{"formula": "reaction Al(EtCp)Cl2* → Al(EtCp)Cl* + Cl* on Al-terminated NiAl(100)", "xc": "r²SCAN+rVV10//rev-vdW-DF2", "remark": "the same calculation in rev-vdW-DF2 missed its lab check; an adsorbate's ring lies on the surface, and has nearly left its metal", "forward activation barrier from the adsorbed reactant [eV]": 0.54}
{"formula": "the reaction Si2H6* → 2 SiH3* on Ru/Si-terminated CsCl-type RuSi(110) precovered with 2.1 tmm per nm²", "case": "0.97 nm² cell, tmm: trimethylenemethane", "xc": "rev-vdW-DF2", "remark": "this method missed its lab check on clean surfaces' barriers; an adsorbate has partly split; it may split as it lands", "forward activation barrier from the adsorbed reactant [eV]": 0.87}
{"formula": "dissociation of adsorbed Pt(CH2CHCH) into Pt* and CH2CHCH* on Pt(111)", "xc": "optB88-vdW//rev-vdW-DF2", "remark": "the same calculation in rev-vdW-DF2 missed its lab check", "forward activation barrier from the adsorbed reactant [eV]": 0.71}
{"formula": "the reaction CH2CCHCO* → CHCCHCO* + H* on Al/Ru-terminated RuAl(110)", "xc": "r²SCAN+rVV10//rev-vdW-DF2", "remark": "the same calculation in rev-vdW-DF2 missed its lab check; the slab's lower magnetic state isn't used", "forward activation barrier from the adsorbed reactant [eV]": 0.07}
{"formula": "the reaction SiH3Cl* → SiH2Cl* + H* on Si-terminated CoSi2(111) precovered with 0.7 iPr-dad per nm²", "case": "1.49 nm² cell, iPr-dad: 1,4-diisopropyl-1,4-diazabutadiene", "xc": "rev-vdW-DF2", "remark": "this method missed its lab check on clean surfaces' barriers; the saddle is mainly another motion than the bond's breaking; DFT didn't follow the whole path", "forward activation barrier from the adsorbed reactant [eV]": 0.34, "E_a of the reverse step, with the products adsorbed apart as the reference [eV]": 1.44, "transition-state energy relative to the gas-phase reactant [eV]": -0.05}
{"formula": "the reaction Ti(N(CH3)2)2Cl2* → Ti(N(CH3)2)Cl2* + N(CH3)2* on Al-terminated Al3Ti(110) precovered with 5.0 C2H5 per nm²", "case": "1.4 nm² cell", "xc": "r²SCAN+rVV10//rev-vdW-DF2", "remark": "the same calculation in rev-vdW-DF2 missed its lab check on clean surfaces' barriers; the barrier may be too high, as the path starts above the reactants' lowest state; the saddle has no imaginary mode on a rigid slab; the program warned about an electronic state; the layer rearranges into a higher form than its reference, and a lower one may exist", "forward activation barrier from the adsorbed reactant [eV]": 2.19, "transition-state energy relative to the gas-phase reactant [eV]": 1.64}
{"formula": "the reaction Al(N(CH3)2)2* → Al(N(CH3)2)* + N(CH3)2* on Al-terminated Ni2Al3(10-11)", "xc": "optB88-vdW//rev-vdW-DF2", "remark": "the same calculation in rev-vdW-DF2 missed its lab check", "forward activation barrier from the adsorbed reactant [eV]": 0.68}
{"formula": "SiH3N(CH3)2* → SiH2N(CH3)2* + H* over Ni/Si-terminated NiSi(111) carrying 1.9 dmap/nm²", "case": "1.54 nm² cell, dmap: 1-dimethylamino-2-propoxide", "xc": "optB88-vdW//rev-vdW-DF2", "remark": "the same calculation in rev-vdW-DF2 missed its lab check on clean surfaces' barriers; an adsorbed state may be short-lived; the layer has a lower arrangement that the search missed", "forward activation barrier from the adsorbed reactant [eV]": 0.21}
{"formula": "reaction Mo(cyclo[CCHCHCHCH])(Cp)* → Mo(Cp)* + cyclo[CCHCHCHCH]* on Mo(111)", "xc": "RPBE//rev-vdW-DF2", "remark": "an adsorbate's ring lies on the surface, and has nearly left its metal; the barrier may be far too high, as the path may not begin at the reactant's lowest pose", "forward activation barrier from the adsorbed reactant [eV]": 1.05}
{"formula": "the reaction SiHCl3* → SiHCl2* + Cl* on Si-terminated TaSi2(10-12) precovered with 3.9 N(CH3)2 per nm²", "case": "1.53 nm² cell", "xc": "RPBE//rev-vdW-DF2", "remark": "the barrier may be too low, as DFT didn't follow the whole path; the reactant is unbound in this method, so this means little", "forward activation barrier from the adsorbed reactant [eV]": 1.76}
{"formula": "Cp–SiI3 bond breaking, cyclo[CH(SiI3)CHCHCHCH]* → (Cp)* + SiI3*, on Mo/Si-terminated tetragonal MoSi2 (110)", "xc": "rev-vdW-DF2", "remark": "this method missed its lab check; the path may rise further; only an estimate, as no saddle converged", "forward activation barrier from the adsorbed reactant [eV]": 0.18, "transition-state energy relative to the gas-phase reactant [eV]": -2.82}
{"formula": "SiH3SiH2SiH2–H bond-breaking step Si3H8* → SiH3SiH2SiH2* + H* on Si-terminated t-WSi2(112) with 4.0 N(CH3)2 nm⁻² preadsorbed", "case": "A = 1.24 nm²", "xc": "RPBE//rev-vdW-DF2", "remark": "the reactant is unbound in this method, so this means little", "forward activation barrier from the adsorbed reactant [eV]": 1.42}